Simulation summary

| Crystal | Case | Theory | Remark | Energy of the most strongly bound state found (relative to the separated reactants) [eV] |
|---|---|---|---|---|
| F-terminated β-Ga2O3(010) (11.6 F/nm²) | ligand transfer F* + SiHCl(CH3)2 → Cl* + SiHF(CH3)2, which hands Cl to a top Ga atom (originally bonded to 3 F and 2 O), 1.37 nm² supercell | RPBE//r²SCAN+rVV10 | not checked against measurements; the surface is metastable, as it has a lower form | -0.55 |